At the PBEsol level, Ge3S2Se2Sn (R3m, rhombohedral) (at a pressure of 1.5 GPa) shows a length of lattice vector a of 3.879 angstrom, a lattice parameter c of 38.81 angstrom, a mass per unit volume of 5.503 g/cm^3, a ⟨dNN⟩ of 2.665 angstrom, a smallest first-neighbour distance of tin of 2.729 angstrom and a maximum first-shell bond length around tin of 2.729 angstrom.

According to r2SCAN, GeSi2 (I41/amd, tetragonal) (at a pressure of 1 GPa) has a length of lattice vector a of 3.882 angstrom, a lattice parameter c of 16.45 angstrom, a mass per unit volume of 3.451 g/cm^3, a ⟨dNN⟩ of 2.364 angstrom, a smallest first-neighbour distance of germanium of 2.389 angstrom and a maximum first-shell bond length around germanium of 2.389 angstrom.